Simulation summary

At the r2SCAN+U level, Ba4PuNb3O12 in Im-3m shows a total magnetic moment per atom of 0.0 Bohr magnetons per atom.

At the r2SCAN+U level, KMnPO4 in #2 shows a total magnetic moment per atom of 0.0 Bohr magnetons per atom.

At the r2SCAN+rVV10 level, FrYbMnSe3 in Cmcm shows a total magnetic moment per atom of 0.7 Bohr magnetons per atom.

At the r2SCAN+U level, Cs3PuO4(OH)2·3H2O in #15 shows a total magnetic moment per atom of 0.0 Bohr magnetons per atom.